LiSbO2 (P4mm, tetragonal), uniaxially strained by -0.8% along [110] by rev-vdW-DF2 → frequency of the lowest Γ-point optical mode (negative values denote imaginary frequencies) 248.8 cm^-1
Ti2TaMoCo8 (P3m1, trigonal) by EAM (force field) → compression modulus 170 GPa
CoNiSi4 (P4/mmm, tetragonal), uniaxially strained by +1% along [001] by GFN1-xTB (tight binding) → ΔE vs. the undeformed cell 0.330 meV per atom, uniaxial tensile stress (negative in compression) 0.565 GPa
zinc blende SiGe by r2SCAN (remark: doubtful: it includes the strain energy of another functional's geometry) → ΔHf 0.02 eV/atom
Ca2ZnO2Cl2 (I4/mmm, tetragonal), under an applied pressure of 5 GPa by PBEsol+D3 (remark: without LO-TO splitting) → highest Γ-point phonon frequency 653 cm^-1
GaAlN2 (P3m1, trigonal), uniaxially strained by -2% along [1-100] by HSE06@PBE → computed E_gap 3.83 eV
FeCo2Ni (Pmm2) by PET-OMat-S (machine-learned potential) (remark: without LO-TO splitting) → highest Γ-point phonon frequency 272 cm^-1
LiFeH4 (Cmmm, orthorhombic) by LDA → electronic density of states near the Fermi level (within about 0.2 eV) 0.416 states/eV per atom, spin polarization ratio near the Fermi energy -84.42 %, maximum local spin moment 1.424 μB
NiAgCu4 (R-3m) by WC → electronic density of states near the Fermi level (within about 0.2 eV) 0.470 states/eV per atom
NbMnCoAl (F-43m, cubic), biaxial ε∥ = -0.5%, (001) plane by PBEsol0 (remark: doubtful: it includes the strain energy of another functional's geometry) → ΔE vs. the undeformed cell -1.782 meV per atom
ZrTi4N5 (Immm) by r2SCAN → lattice constant a 3.049 Å, lattice parameter b 4.330 Å, c-axis lattice parameter 15.29 Å, volumetric mass density 5.804 g/cm^3, average nearest-neighbor distance ⟨dNN⟩ 2.126 Å
Y2CoGa8 (P4/mmm, tetragonal) by PBE → electronic density of states near the Fermi level (within about 0.4 eV) 0.329 states/eV per atom